Calculated properties

[r2SCAN with spin–orbit coupling] Cs3Mg2HgF9 (P-3m1): valence spin splitting = 0.00 meV, valence spin splitting coefficient α = 0.00 eV Å, conduction spin splitting = 0.00 meV, conduction spin splitting coefficient α = 0.00 eV Å
[HSE06] Cs2K2OBr2 (I4/mmm): calculated least direct gap = 2.51 eV, calculated band gap with spin-orbit coupling = 2.50 eV
[r2SCAN shifted to the HSE06 gap with spin–orbit coupling] Zr₂At₃Br₃ (P6̄2m): refractive index at long wavelengths = 2.82, electronic permittivity = 7.92, birefringence at long wavelengths = 1.374, birefringence at 589 nm = 0.842, onset of direct absorption at 1 per μm = 1.09 eV, calculated onset above band gap = 0.33 eV
[r2SCAN] Li₆PaO₆ (R3̄m): states at the Fermi level = 0.20 per eV per atom
[r2SCAN] Pt₅Ge₂ (P4/mmm): nearest neighbours (Pt–Ge) = 2.52 Å
[r2SCAN] Sc3RhPdGa3Ge (P-6): absorption of a small sphere in water (400 to 700 nm) = 13 μm²/μm³, absorption of a small sphere in water (700 to 1350 nm) = 4.6 μm²/μm³
[r2SCAN] Sc4MgC2Te (P-6m2): permittivity at 633 nm (ε1) = 5.4, permittivity at 633 nm (ε2) = 9.9
[r2SCAN] Sr₃AtO₇ (Cm): electron effective mass = 0.63 m_e
[r2SCAN] YRu₆As₄ (P6̄m2): mean Bader basin volume (Y) = 14.3 Å³, mean Bader basin volume (Ru) = 15.7 Å³, mean Bader basin volume (As) = 15.0 Å³
[r2SCAN] Ba₂Pd₄GaSb₃ (P4̄m2): states at the Fermi level = 0.56 per eV per atom
[r2SCAN with spin–orbit coupling] disodium hexahydroxoplatinate (P3̄): valence spin splitting = 0.00 meV, valence spin splitting coefficient α = 0.00 eV Å, conduction spin splitting = 0.00 meV, conduction spin splitting coefficient α = 0.00 eV Å
[r2SCAN] W₃Ir₅ (Cmmm): plasma frequency = 4.91 eV, rms Fermi velocity = 4.86 ×10⁵ m/s, resistivity times mean free path = 10.7 ×10⁻¹⁶ Ω m², lowest plasma frequency = 4.80 eV, highest plasma frequency = 4.99 eV, resistivity times mean free path along best axis = 10.5 ×10⁻¹⁶ Ω m²
[r2SCAN] LaScTiIr₂ (I4̄m2): states at the Fermi level = 0.78 per eV per atom
[r2SCAN] Ba₂SnO₂Se₂ (I4/mmm): bulk over shear modulus = 1.81, longitudinal sound speed = 3.95 km/s, transverse sound speed = 2.23 km/s, mean sound speed = 2.48 km/s, Debye temperature = 261 K, minimum lattice thermal conductivity = 0.59 W/(m K)
[r2SCAN] Ag₃Ga₄ (C2/m): mean Bader charge (Ag) = -0.26 e, mean Bader charge (Ga) = 0.20 e
[r2SCAN] SrSbAsO₆ (P312): calculated band gap = 3.91 eV
[r2SCAN+U+rVV10] Ag₃MnCl₈ (C2/m): volume = 23.5 Å³/atom
[r2SCAN] Ca₂Mg₃Ni₂ (C2/m): interband ε2 (0.5 eV) = 70, interband ε2 (0.75 eV) = 44, interband ε2 (1 eV) = 31, interband ε2 (1.25 eV) = 24, interband ε2 (1.5 eV) = 16, interband ε2 (2 eV) = 13
[r2SCAN+rVV10] C16H14Br2CuN2O4 (C2/c): nearest neighbours (Cu–O) = 1.92 Å
[r2SCAN] Ba2PdAgAl6 (R-3m): interband ε2 (0.5 eV) = 26, interband ε2 (0.75 eV) = 29, interband ε2 (1 eV) = 35, interband ε2 (1.25 eV) = 36, interband ε2 (1.5 eV) = 26, interband ε2 (2 eV) = 24
[r2SCAN] Ni₉IrGa₂ (P4/mmm): mean Bader basin volume (Ni) = 10.8 Å³, mean Bader basin volume (Ir) = 15.9 Å³, mean Bader basin volume (Ga) = 11.1 Å³
[r2SCAN] Ag₂Cr₂SbS₆ (C2/m): volume = 22.7 Å³/atom
[r2SCAN] Na2CaZn2S4 (C2/m): formation energy = -1.36 eV/atom
[r2SCAN] Ca₃Pd₂Sn₇ (Cmmm): states at the Fermi level = 0.40 per eV per atom
[r2SCAN] Hf₄Mn₃Rh (P2/m): resistivity times mean free path along worst axis = 36.0 ×10⁻¹⁶ Ω m²
[r2SCAN+rVV10] Li₃PaTe₄ (P2/c): band centre from the valence band top (filled shells, Te 5p) = -1.74 eV
[r2SCAN+rVV10] Y₄AuTe₂S (P2/m): interband ε2 (0.5 eV) = 37, interband ε2 (0.75 eV) = 30, interband ε2 (1 eV) = 21, interband ε2 (1.25 eV) = 15, interband ε2 (1.5 eV) = 9.7, interband ε2 (2 eV) = 6.7
[r2SCAN] YCuS₂ (P4̄2₁m): mean Bader basin volume (Y) = 14.1 Å³, mean Bader basin volume (Cu) = 15.0 Å³, mean Bader basin volume (S) = 26.5 Å³
[r2SCAN] TiNiPd₃ (C2/m): field gradient Vzz (Ti) = 1.43 ×10²¹ V/m², field gradient's asymmetry (Ti) = 0.93, quadrupole coupling size (Ti) = 8.53 MHz, highest NQR line (Ti) = 1.66 MHz, field gradient Vzz (Ni) = 3.11 ×10²¹ V/m², field gradient's asymmetry (Ni) = 0.50
[r2SCAN] Zr₂MnRu (Fm3̄m): absorption of a small sphere in water (400 to 700 nm) = 14 μm²/μm³, absorption of a small sphere in water (700 to 1350 nm) = 5.9 μm²/μm³
[r2SCAN] Pt₂Ag₃Au₃ (Immm): reflectance (450 nm) = 57 %, reflectance (550 nm) = 60 %, reflectance (633 nm) = 67 %, reflectance (650 nm) = 69 %
[r2SCAN+U+rVV10] RbCu₂ThCl₈ (P1̄): sizes of spin moments (with spin-orbit coupling, Cu) = 0.31 μB